First-principles data

With time-dependent LDA, we obtain for hexagonal LaBr3 (space group P63/m) a TDDFT principal electron energy-loss peak position of 25.1 eV.

With time-dependent r2SCAN, we obtain for ReOs (space group Pmma) a TDDFT principal electron energy-loss peak position of 29.9 eV.

Calculations on BCl3 (space group P63/m) with time-dependent LDA yield a TDDFT principal electron energy-loss peak position of 21.2 eV.

Calculations on VMoPt (space group P4/mmm) with time-dependent LDA yield a TDDFT principal electron energy-loss peak position of 25.7 eV.